compound & space group & theory & highest polar longitudinal frequency [cm-1] \\
\hline
monoclinic P2S7 & P2_1/c & r²SCAN and r²SCAN+rVV10 & 706 \\
spinel HgAl2Se4 & - & r2SCAN meta-GGA & 367 \\
triclinic Ca3GeSi2O9 & P-1 & r2SCAN meta-GGA & 1073 \\
BeZnSn2As4 & I-42m & r2SCAN meta-GGA & 487 \\
Ta(NH3)3F5 & P21/c & r²SCAN and r²SCAN+rVV10 & 3534 \\
triclinic CsRe(H3PO4)(HPO4)2 & P-1 & r²SCAN and HSE06 & 3344 \\
O1-nickel(IV) oxide & - & r²SCAN+U and r²SCAN+U+rVV10 & 698 \\
BaZnMnTe3 & Cmcm & r²SCAN+rVV10 and PBEsol+U & 197 \\
monoclinic SrPd(SeO3)2 & C2/c & r2SCAN meta-GGA & 862 \\
cubic BiRhSe & P2_13 & r2SCAN meta-GGA & 227 \\
hexagonal Sr6GaN5 & P6_3/mcm & r2SCAN meta-GGA & 637 \\
triclinic Mn2GaCrO6 & P1 & r²SCAN+U and HSE06 & 736 \\